Compound  Space group  System  Functional  Calculated band gap [eV]
FePt2  P63/mmc  (10-10) surface, 14.9 Å film  HSEsol  0.00